Calculated properties

Q: What does r²SCAN shifted to the HSE06 gap give for C2Ca6CoN7 [P2_12_12]?
A: The computed onset above band gap is 0.00 eV, the onset of direct absorption at 10 per μm is 2.43 eV, the direct absorption at 589 nm is 0.00 per μm and the efficiency of an ideal solar cell 0.5 μm thick by direct absorption is 15.4 %.

Task: estimate the r²SCAN shifted to the HSE06 gap result for the Hf-Zr-Ni-Sn compound HfZrNi2Sn2 [Pm].
Answer: computed onset above band gap 0.71 eV, onset of direct absorption at 10 per μm 1.45 eV, direct absorption at 589 nm 45 per μm and efficiency of an ideal solar cell 0.5 μm thick by direct absorption 9.0 %